Simulation summary

Formula; Theory; Remark; Minimum W-Br distance from the central atom to a ligand [Å]; d_max(W-Br), center to ligand [Å]; IAO atomic charge at the W centre [e]; q_Bader(W), central atom [e]; Distance between the two central atoms [Å]
gaseous [WBr5]2; PBE0-D3(BJ); a ground state's spin is unsure; 2.415; 2.664; 1.01; 2.00; 3.995